Simulation summary

## Sr<sub>2</sub>NiPaO<sub>6</sub> in C2/m
r²SCAN+U results
valence-band effective DOS at 300 K: 2.5e+19 cm⁻³
energy offset ΔE to the next same-spin valence band: 0.91 eV
splitting between the highest spin-up and highest spin-down valence states: 0.63 eV

## Fe<sub>6</sub>OF<sub>11</sub> in Amm2
r²SCAN+U results
valence-band effective DOS at 300 K: 8.7e+20 cm⁻³
energy offset ΔE to the next same-spin valence band: 0.27 eV
splitting between the highest spin-up and highest spin-down valence states: 0.19 eV